First-principles data

Task: estimate the DFT (r2SCAN) result for Y2Pt9In in P4/mmm.
Answer: ε_2^inter(3 eV) 15 and ε_2^inter(5 eV) 9.0

Task: estimate the DFT (r2SCAN) result for Sr2Pd4BiAs3 in P-4m2.
Answer: mean atoms-in-molecules (AIM) charge on Sr 1.43 e, mean atoms-in-molecules (AIM) charge on Pd -0.45 e, mean atoms-in-molecules (AIM) charge on Bi 0.23 e and mean atoms-in-molecules (AIM) charge on As -0.43 e

Task: estimate the DFT (r2SCAN) result for Ti5Sn3 in P63/mcm.
Answer: Ti 3d electron count per atom (filled states) 3.0, normalized first moment of the occupied Ti 3d projected density of states about E_F -1.40 eV, Sn 5s electron count per atom (filled states) 1.4, normalized first moment of the occupied Sn 5s projected density of states about E_F -8.12 eV, Sn 5p electron count per atom (filled states) 3.2 and normalized first moment of the occupied Sn 5p projected density of states about E_F -3.00 eV

Task: estimate the DFT (r2SCAN) result for Sc2MgPd5 in Pbam, no. 55.
Answer: volume-normalized absorption cross section of a small nanosphere in water (400–700 nm) 13 μm²/μm³ and volume-normalized absorption cross section of a small nanosphere in water (700–1350 nm) 3.7 μm²/μm³

Q: What does DFT (r2SCAN) give for SrMo2Ge2C in P4/mmm, no. 123?
A: The 4d-projected local density of states at the Fermi level per eV per strontium atom is 0.12, the 4d-projected local density of states at the Fermi level per eV per molybdenum atom is 0.92, the 4s-projected local density of states at the Fermi level per eV per germanium atom is 0.024, the 4p-projected local density of states at the Fermi level per eV per germanium atom is 0.19 and the 2p-projected local density of states at the Fermi level per eV per carbon atom is 0.11.

Task: estimate the DFT (r2SCAN) result for ScCu4Zn8 in I4/mmm.
Answer: absolute value of the nuclear quadrupole coupling constant of copper 11.6 MHz and highest Cu NQR frequency 6.38 MHz

Task: estimate the hybrid DFT (HSE06) result for TlFe2Cl6 in C2, no. 5.
Answer: theoretical electronic band gap 1.80 eV

Task: estimate the DFT (r2SCAN) result for Ti2Ta6W in P-3m1, no. 164.
Answer: real part of the relative permittivity at 633 nm -4.7 and imaginary part of the relative permittivity at 633 nm 11

Task: estimate the DFT (r2SCAN) result for recoil-free γ-ray resonance absorption by iridium-193 in Y2Ir3PtSi4 in P-4m2, no. 115.
Answer: mean isomer shift δ with respect to metallic iridium 0.80 mm/s

Task: estimate the r²SCAN+rVV10 result for C20H28NiS6 in P-1, no. 2.
Answer: occupied S 3p band centre relative to the VBM -3.52 eV

Q: What does DFT (r2SCAN) give for Ti5Sn3P in P63/mcm, no. 193?
A: The first-neighbor distance r(Ti–P) is 2.46 Å, the Ti–Ti nearest-neighbor distance is 2.78 Å and the first-neighbor distance r(Ti–Sn) is 2.85 Å.

Task: estimate the DFT (r2SCAN) result for Pt3Au7 in C2/m, no. 12.
Answer: ħω_p 5.78 eV, v_F,rms 7.10 ×10⁵ m/s, resistivity–mean free path product (ρλ) 11.8 ×10⁻¹⁶ Ω m², lowest Drude plasma frequency 5.51 eV, ω_p,max 6.18 eV and resistivity–mean free path product along the best axis 10.1 ×10⁻¹⁶ Ω m²

Q: What does DFT (r2SCAN) give for HfZr2NiAu2Al3 in Amm2, no. 38?
A: The atomic volume is 17.5 Å^3/atom.

Q: What does DFT (r2SCAN) give for Ni5Ga3Si2 in Cmcm, no. 63?
A: The first-neighbor distance r(Ni–Si) is 2.35 Å and the first-neighbor distance r(Ni–Ga) is 2.39 Å.

Q: What does DFT (r2SCAN) give for Ba2PdAu7 in P-4m2, no. 115?
A: The mean Bader atomic volume of barium is 25.1 Å^3, the mean Bader atomic volume of palladium is 20.5 Å^3 and the mean Bader atomic volume of gold is 23.6 Å^3.

Q: What does r²SCAN+rVV10 give for MnH2Te2 in C2/m, no. 12?
A: The site-projected magnetic moment of Mn is 3.54 Bohr magnetons and the site-projected magnetic moment of Te is -0.18 Bohr magnetons.